Formula & Symmetry & Case & Method & Remark & ΔE$_{sub}$ [eV] \\
\hline
Ni$_{3}$N & No. 182 & substitutional Al impurity at the Ni site, 1 in 18 & HSE06 & doubtful: it includes the strain energy of another functional's geometry & -1.30 \\